Simulation summary

compound & space group & theory & magnetic moment per atom [μ_B/atom] \\
\hline
TlMnBrCl₂ & P4/mmm & r²SCAN+U+rVV10 & 0.0 \\
LiEuNiF₆ & P3̄1c & r²SCAN+U & 0.0 \\
Ba3RhN3 & P63/m & DFT-r2SCAN & 0.1 \\
Na₂CeVO₄ & P2/m & r²SCAN+U & 0.0 \\
Sc2Fe3Al9 & C2/c & DFT-r2SCAN & 0.0 \\
Sc₂Fe & I4/mmm & DFT-r2SCAN & 0.0 \\
Y₃CoGa₃Sn₂ & P6̄2m & DFT-r2SCAN & 0.1 \\
Co₄PtIn₅ & P4/mmm & DFT-r2SCAN & 0.0 \\
LaGe & Cmcm & DFT-r2SCAN & 0.0 \\
CrTeSe₄ & C2/m & r²SCAN+rVV10 & 0.0 \\
Ce₅AcN₆ & C2/m & DFT-r2SCAN & 0.3 \\
Na₄Cd₃PaO₈ & R3̄m & DFT-r2SCAN & 0.1 \\
Sc₂Fe₃Sn & P6₃/mmc & DFT-r2SCAN & 0.0 \\
FrCrF5 & Pnma & r²SCAN+U & 0.0 \\
Pu₂O(PO₄)₂ & C222₁ & r²SCAN+U & 0.6 \\
MgCoMnF₆ & P3̄1c & r²SCAN+U & 0.2 \\